Computed values

| crystal | symmetry | case | method | remark | quadrupole coupling eQVzz/h of ²⁵Mg [MHz] | net spin on the atom (in its Voronoi cell) [electrons] |
|---|---|---|---|---|---|---|
| MgO | No. 225 | Ga_Mg center, charge 0, spin 1/2, about Oh symmetry, nucleus: Mg with 6 O at 2.10 Å, 5.95 Å from the atom with the most spin, mean of 12 alike | PBEsol on HSE06 geometries | this charge is never the stable one | -0.13 | 0.002 |